When In6Se5 (space group C2/m) is calculated with r2SCAN, the frequency of the lowest Γ-point optical mode (negative values denote imaginary frequencies) is -30.44 1/cm.

When Y3IrZn2 (space group P4/mmm) is calculated with MACE-MPA-0 (machine-learned potential), the frequency of the lowest Γ-point optical mode (negative values denote imaginary frequencies) is 67.72 1/cm.

We ran PET-OMAD-S+D3(BJ) (machine-learned potential) on C5FeO5 (space group C2/c) and found that its frequency of the lowest Γ-point optical mode (negative values denote imaginary frequencies) is 41.64 1/cm.

We ran SevenNet-l3i5 (machine-learned potential) on SrCaS2O8 (space group R-3) and found that its frequency of the lowest Γ-point optical mode (negative values denote imaginary frequencies) is 43.48 1/cm.